First-principles data

Compound & Symmetry & System & Functional & Remark & Result \\
\hline
CaAg$_3$In intermetallic & I4mm, No. 107 & (100) slab, film thickness 10.3 Å & r2SCAN & - & density of states within about 0.2 eV of the Fermi level 0.492 states/eV per atom \\
AuCu$_2$Zn intermetallic & Pmm2, No. 25 & (110) slab, film thickness 4.3 Å & vdW-DF-C09 & doubtful & density of states within about 0.2 eV of the Fermi level 0.304 states/eV per atom \\
yttrium silicide YSi$_2$ & - & (10$\bar{1}$1) surface slab, around 8 angstroms thick, outermost silicon swapped out for tin & N12 & - & density of states within about 0.2 eV of the Fermi level 0.476 states/eV per atom \\
MnAsSe (001) surface & P2$_1$/c, No. 14 & film thickness 8.0 Å & HSE06 & - & density of states within about 0.2 eV of the Fermi level 0.308 states/eV per atom; spin polarisation near the Fermi level -11.57 %; largest spin moment on one atom 3.739 μB \\
Mg$_4$RhAu$_2$Ag intermetallic & R$\bar{3}$m, No. 166 & (11$\bar{2}$0) slab, film thickness 11.3 Å & LDA & - & density of states within about 0.2 eV of the Fermi level 0.371 states/eV per atom \\
Ga$_2$SnBi$_2$ intermetallic & I4/mmm, No. 139 & (101) slab, film thickness 3.7 Å & PBEsol & doubtful & density of states within about 0.2 eV of the Fermi level 0.638 states/eV per atom \\
Ta$_2$W intermetallic & - & (001) surface slab, around 10 angstroms thick, outermost tantalum swapped out for titanium & HSE06 & - & density of states within about 0.2 eV of the Fermi level 0.605 states/eV per atom \\
HfTaAg intermetallic & P4/nmm, No. 129 & (110) slab, film thickness 14.4 Å & r2SCAN+D3(BJ) & - & density of states within about 0.2 eV of the Fermi level 0.829 states/eV per atom \\
Sc$_4$C$_2$F & R$\bar{3}$m, No. 166 & - & r2SCAN & - & density of states within about 0.2 eV of the Fermi level 0.603 states/eV per atom; elastic constant C11 218.5 GPa; elastic constant C12 69.37 GPa; elastic constant C13 33.60 GPa; elastic constant C33 160.2 GPa; elastic constant C44 -4.02 GPa \\
Ag$_4$CuAl$_3$ intermetallic & P2/m, No. 10 & (110) slab, film thickness 9.8 Å & LDA & - & density of states within about 0.2 eV of the Fermi level 0.292 states/eV per atom \\
Au3Zn & P-6m2 & (11-20) surface, 5.8 Å film & LDA & doubtful & density of states within about 0.2 eV of the Fermi level 0.389 states/eV per atom \\
Ni$_5$Ga$_4$Al intermetallic & P4/mmm, No. 123 & - & HSE12s & - & density of states within about 0.2 eV of the Fermi level 0.262 states/eV per atom \\
MgLa$_2$Cu$_2$ intermetallic & P4/mbm, No. 127 & (101) slab, film thickness 5.2 Å & PBEsol & - & density of states within about 0.2 eV of the Fermi level 1.139 states/eV per atom \\
ZrAg$_4$ intermetallic & - & (110) surface slab, film thickness ~14 Å, {210}-oriented with respect to the parent cubic axes, Cu in place of the outermost Ag & vdW-DF-cx & - & density of states within about 0.2 eV of the Fermi level 0.467 states/eV per atom \\
TiCo$_3$ intermetallic & - & (0001) surface slab, around 8 angstroms thick, outermost titanium swapped out for manganese & PBEsol & - & density of states within about 0.2 eV of the Fermi level 1.268 states/eV per atom; spin polarisation near the Fermi level -13.42 %; largest spin moment on one atom 2.031 μB \\
Hf2IrPd & - & (001) film, about 9 Å thick (on the ordered crystal's own axes) & r2SCAN & - & density of states within about 0.2 eV of the Fermi level 0.633 states/eV per atom \\